Calculated properties

We ran r²SCAN+rVV10 on monoclinic HfS2Cl2 (C2/m, No. 12) and found that its theoretical energy band gap is 1.85 eV.
We ran r²SCAN with HSE06 band edges on S_Zn in orthorhombic HgZnS2 (Pmn21, No. 31) and found that its number of unpaired electrons (q = +2) is 0.00, its number of unpaired electrons (q = +1) is 1, its number of unpaired electrons (q = 0) is 0.00 and its number of unpaired electrons (q = -2) is 0.00.
When Ce_Sr in orthorhombic Sr3WN4 (Pmn21, No. 31) (site 4b at 0.24 0.33 0.5, in the growth that favours it most) is calculated with r²SCAN with HSE06 band edges (remark: further charges may be stable), the formation energy in the +2 charge state with the Fermi level at the valence band maximum is -2.27 eV, the formation energy in the +1 charge state with the Fermi level at the valence band maximum is -1.07 eV and the formation energy in the 0 charge state with the Fermi level at the valence band maximum is 1.52 eV.
When the (0001) surface of hexagonal CaPd2Al3 (P6/mmm, No. 191) (top layer Ca2Al6, then CaPd6Al3) is calculated with DFT (r2SCAN), the work function Φ is 4.17 eV.